Simulation summary

At the r2SCAN+rVV10 level, Ga$_2$HgS$_2$ [C2/m, no. 12] shows a V/N of 22.7 Å³ per atom.

At the r2SCAN level, AlN$_4$Y$_3$ [Pmc2$_1$, no. 26] shows a V/N of 13.7 Å³ per atom.

At the r2SCAN level, CrRu$_7$Si$_8$ [R3, no. 146] shows a calculated density of 7.87 g cm⁻³, an energy relative to competing phases of -11 meV per atom, a cohesive energy E$_c$ of 5.93 eV atom⁻¹ and a N(E$_F$) of 0.25 per eV per atom.

According to r2SCAN, C$_2$MgY$_2$ [I4/mmm, no. 139] has a calculated density of 4.17 g cm⁻³, a cohesive energy E$_c$ of 5.24 eV atom⁻¹ and a N(E$_F$) of 0.412 per eV per atom.

At the r2SCAN+rVV10 level, CdHgS$_2$ [P$\bar{4}$m2, no. 115] shows a net magnetization of 0.00 μB/atom.

At the r2SCAN level, As$_3$LaLi$_6$ [P2/c, no. 13] shows a net magnetization of 0.00 μB/atom.

At the r2SCAN level, o'-P2O5 [Pnma] shows a net magnetization of 0.00 μB/atom.

According to r2SCAN, Sc3WN5 [C2/m] has a theoretical energy gap of 1.72 eV.

At the r2SCAN level, Gd2MoO5 [P63/mmc] shows a net magnetization of 0.00 μB/atom.

According to r2SCAN, Bi$_3$CsTi$_3$ [Immm, no. 71] has a K$_0$ of 17 GPa.

At the r2SCAN level, the (221) face of L12-ordered IrMn$_3$ shows a work function of 4.22 eV.

At the r2SCAN level, Ti2V4Mo3C9 [P-6m2] shows a K$_0$ of 311 GPa.